Formula, Space group, Functional, Mean distance from W to its 10 nearest neighbours [Å], Mean distance from Re to its 10 nearest neighbours [Å]
ReMo2WB8, Pm, DFT-r2SCAN, 2.332, 2.337